Calculated properties

KHgC2N2I (No. 63), Rb-for-K substitution, on 1 of 6 sublattice sites by DFT (r2SCAN) → lattice constant a 4.473 Å, lattice constant b 16.28 Å, lattice constant c 9.670 Å, mean distance from the doped site to its 4 nearest neighbours 3.080 Å, change in volume per atom 0.848 %
CaC2-type YC2 by DFT (r2SCAN) → lattice constant a 3.674 Å, lattice constant c 6.189 Å; vs measured: a = 3.663, c = 6.171 Å (tetragonal)
orthorhombic CrAu5 (Cmmm, #65), Mo at the Cr position (Mo_Cr), 1/4 substitution by DFT (r2SCAN) → lattice constant a 4.184 Å, lattice constant b 12.23 Å, lattice constant c 4.058 Å, mean distance from the doped site to its 12 nearest neighbours 2.894 Å, change in volume per atom 0.648 %
TaNbP2 (C2) by DFT (r2SCAN) → lattice constant a 4.710 Å, lattice constant b 11.43 Å, lattice constant c 7.445 Å
triclinic ordered PbS0.5Te0.5 (P-1, #2) by DFT (r2SCAN) → lattice constant a 4.414 Å, lattice constant b 7.600 Å, lattice constant c 7.699 Å
tetragonal In2GaAs2Sb (I-4m2, #119) by DFT (r2SCAN) → lattice constant a 4.320 Å, lattice constant c 18.39 Å, density 5.526 g/cm³, mean distance to the nearest neighbour 2.610 Å, shortest distance between two atoms 2.526 Å
4Hb-TaS2, Sb at the Ta position (Sb_Ta) (site 1 of 2), 1/12 substitution by r2SCAN+D3(BJ) → lattice constant a 3.392 Å, lattice constant c 23.53 Å, mean distance from the doped site to its 6 nearest neighbours 2.569 Å, change in volume per atom 2.099 %
beta-MoSi2, Cd at the Mo position (Cd_Mo), 1/9 substitution by DFT (r2SCAN) → lattice constant a 4.645 Å, lattice constant c 6.611 Å, mean distance from the doped site to its 10 nearest neighbours 2.723 Å, change in volume per atom 3.202 %